Ge(100)-(2×1), with one H on each dimer atom, F atom (bonded to Ge of the surface; 0.1 Å above the adsorbate-free surface's top heavy atom) of reacted ClF3 (split into ClF (on H) and 2 × F (on Ge)), coverage 0.78 per nm²
functional: r2SCAN+rVV10
remark: other products may be lower
bond length F-Ge (to the surface): 1.79 Å